DFT results

Within CHGNet 0.3.0 (machine-learned potential), tetragonal LaCo2B2 (I4/mmm) (uniaxial strain ε = +2% along [001]) is found to have a lowest optical phonon at the zone centre (negative if imaginary) of 77.70 cm⁻¹.